Computed values

Crystal & Symmetry & System & Theory & Result \\
\hline
NaGaTe2 & No. 122 & - & r2SCAN & bulk modulus 24 GPa \\
Sb$_8$S$_3$ & R$\bar{3}$m, rhombohedral & - & r²SCAN+D4 & energy of formation -0.08 eV per atom \\
rhombohedral TiBaO$_3$ & R3m, rhombohedral & - & G0W0 from r²SCAN, with spin-orbit coupling where it matters, at 300 K & density-of-states mass of the electrons by G0W0 3.44 mₑ \\
Rh$_5$B$_2$ (rhodium boride) & C2/c, monoclinic & - & r2SCAN & spread of the superconducting gap over the Fermi surface in r2SCAN 44 %; coherence length without defects in r2SCAN 59 nm; London penetration depth without defects in r2SCAN 92 nm; product of λ and the phonons' mean square energy in r2SCAN 276 meV²; logarithmic mean energy of the phonons that couple 15.2 meV \\
La$_3$CdO (lanthanum cadmium oxide) & Pm$\bar{3}$m, cubic & spin-orbit: if heavy & phonons alone in r²SCAN, at 300 K & phonon-limited resistivity at 300 K in r2SCAN, with any correction for spin-orbit coupling 29.05 μΩ cm; mean free path of electrons at 300 K in r2SCAN, with any correction for spin-orbit coupling 5.1 nm \\
ScHf2N3 & P-3m1 & - & linear response in r²SCAN & electron-phonon coupling λ 0.58 \\
Mg3Nb2O8 & C2/c & - & Boltzmann equation in r²SCAN+U & share of the lattice thermal conductivity that is tunnelling between modes at 300 K by the Boltzmann equation in r2SCAN+U 12.00 %; ratio of the best direction's lattice thermal conductivity to the worst's at 300 K by the Boltzmann equation in r2SCAN+U 1.49; lattice thermal conductivity in its worst direction at 300 K by the Boltzmann equation in r2SCAN+U 4.61 W/(m K); mean width of the phonons, as a share of their frequency, at 300 K by the Boltzmann equation in r2SCAN+U 1.70 %; mean lattice thermal conductivity in r2SCAN+U at 300 K 5.59 W/(m K) \\
orthorhombic TiY$_2$O$_5$ & Pnma, orthorhombic & - & DD-r²SCANH with spin-orbit coupling & computed band gap 6.23 eV \\
Au$_6$Zn$_8$Sn intermetallic & R$\bar{3}$, rhombohedral & - & r²SCAN, with independent particles & film's extinction coefficient k at 193 nm 1.43; film's refractive index n at 193 nm 0.94; thickness for an optical density of 3 at 193 nm 79 nm \\
forsterite (Mg2SiO4) & Pnma & temperature: 300, mass of: O, mass: 79.0 & Boltzmann equation in r²SCAN, with O's mass set to 79 & share of the lattice thermal conductivity that is tunnelling between modes at 300 K by the Boltzmann equation in r2SCAN, with one element's mass changed 5.32 %; share of the heat-carrying phonons' scattering that is by four-phonon collisions at 300 K by the Boltzmann equation in r2SCAN, with one element's mass changed 4.5 %; free path beyond which half of the heat is carried at 300 K by the Boltzmann equation in r2SCAN, with one element's mass changed 35.5 nm; lattice thermal conductivity along a at 300 K by the Boltzmann equation in r2SCAN, with one element's mass changed 4.11 W/(m K); lattice thermal conductivity along b at 300 K by the Boltzmann equation in r2SCAN, with one element's mass changed 6.80 W/(m K); lattice thermal conductivity along c at 300 K by the Boltzmann equation in r2SCAN, with one element's mass changed 8.93 W/(m K) \\
La$_4$Ti$_2$SnO$_{12}$ (lanthanum titanium tin oxide) & R$\bar{3}$, rhombohedral & - & r2SCAN & energy of formation -3.39 eV per atom \\
Zr$_3$TaC$_4$ (zirconium tantalum carbide) & Pm$\bar{3}$m, cubic & - & r2SCAN & spin polarisation of the current, negative for the minority spin 0.00 %; lowest plasma frequency of any direction 5.03 eV; highest plasma frequency of any direction 5.03 eV; resistivity times mean free path 15.4 10⁻¹⁶ Ω m²; resistivity times mean free path, along the best axis 15.4 10⁻¹⁶ Ω m²; resistivity times mean free path, along the worst axis 15.4 10⁻¹⁶ Ω m² \\
CdBeS$_2$ (cadmium beryllium sulfide) & I$\bar{4}$2d, tetragonal & carriers: electrons & PBEsol, with HSE06's band energies & electron mobility from full matrix elements, along the best axis 240 cm²/(V s); electron mobility in the basal plane, where the crystal is tetragonal, trigonal or hexagonal 240 cm²/(V s); electron mobility along c, where the crystal is tetragonal, trigonal or hexagonal 200 cm²/(V s); weighted electron mobility, the mobility times the density-of-states mass to the power 3/2 33 cm²/(V s); momentum relaxation time of electrons 37 fs; size of the Seebeck coefficient with 10¹⁸ electrons per cm³, by that model 290 μV/K \\
Sc$_3$SiN (011) & Cmcm, orthorhombic & - & r2SCAN & work function 3.23 eV \\
Cd2TeSe & P-4m2 & temperature: 300, bands: hse06, carriers: electrons, doping: 19 & AMSET (r²SCAN's bands fitted to HSE06's, with spin-orbit coupling) & Seebeck coefficient with 10¹⁹ electrons per cm³ at 300 K by AMSET -80 μV/K; peak power factor with electrons at 300 K by AMSET 6.0 μW/(cm K²); peak power factor with electrons at 300 K by AMSET along the best axis 6.2 μW/(cm K²); ratio of the best axis's peak power factor with electrons at 300 K by AMSET to the worst axis's at that doping 1.0; peak figure of merit with electrons at 300 K for an assumed lattice 0.15 \\
HgCd4Te5 & I-4 & - & r²SCAN+rVV10 & bulk modulus 43 GPa \\